Crystal, Symmetry, Case, Theory, Remark, Result
γ-titanium aluminide, -, "Co substituting for Al, 1 in every 16 substituted", vdW-DF-cx, doubtful: it includes the strain energy of another functional's geometry, substitutional energy 0.44 eV
Ca3Mg3In2, P-62m, "neutral Mg antisite on the In site, 24-site supercell, all Δμ = 0 relative to the elemental phases", rev-vdW-DF2, doubtful: it includes the strain energy of another functional's geometry, defect formation enthalpy ΔHf 0.90 eV
Ti2NbPd8, P-1, "Au substituting for Pd (site 1 of 4), 1 in 24", BEEF-vdW, -, D(E) averaged from about 0.4 eV below to about 0.4 eV above EF 0.622 states/eV per atom
(100)-oriented NaLi2CrO4 surface, I-42m, film thickness 10.0 Å, r2SCAN, -, magnetization M 0.12 Bohr magnetons per atom
In5AlP2As4, Cm, "neutral Al interstitial, 36-atom cell", r²SCAN+SOC, -, theoretical largest energy gap near the Fermi level 0.370 eV; theoretical HOMO-LUMO gap 0.000 eV
Nb6InS8, P3, -, PBEsol, -, unit-cell edge length a 9.545 Å; lattice constant c 3.338 Å
(110)-oriented TaAu2Cu surface, P4/mmm, film thickness 6.2 Å, PBEsol, -, surface energy 1.80 J/m^2
beta-silver aluminate, -, "Na substituting for Ag, 1 in every 8 substituted", r2SCAN, -, substitutional energy -2.85 eV
(100)-oriented KCd2F5 surface, Immm, film thickness 5.2 Å, PBEsol, -, E_vac − E_CBM 3.93 eV
ScNbC2, P6_3/mmc, "W substituting for Sc, 1 in every 8 substituted", BLYP, doubtful: it includes the strain energy of another functional's geometry, substitutional energy 0.87 eV
VMo3Ga2C2, P3m1, "neutral Mo monovacancy (site 2 of 3), 32-site supercell, all Δμ = 0 relative to the elemental phases", N12, doubtful: it includes the strain energy of another functional's geometry, defect formation enthalpy ΔHf 1.90 eV
ordered Sn0.25Ge0.25Si0.5C, I-4, -, r2SCAN, -, Hill-averaged shear modulus GH 156.8 GPa; VRH Young's modulus 369.9 GPa; elastic tensor component C11 338.5 GPa; elastic tensor component C12 117.4 GPa; elastic tensor component C13 121.1 GPa; elastic tensor component C33 332.3 GPa